Simulation summary

amorphous oxide of Ga and Zn in the atomic ratio 1:1, O atom (bonded to 1 Ga and 3 Zn; 2.96 Å from the defect) at an O vacancy holding one H (charge -1; as H on metal; the missing O was bonded to 2 Ga and 2 Zn; nearest metals Ga at 1.3 Å, Zn at 1.8 Å, Zn at 2.1 Å, Zn at 3.2 Å and Zn at 3.4 Å)
functional: LAK on r2SCAN geometries
remark: such values missed their lab check; a learned potential made the glass; metals trap two of the electrons, and in HSE06 such forms are almost never as stable as charge +1
C_Q (e²qQ/h) of ¹⁷O: 2.64 MHz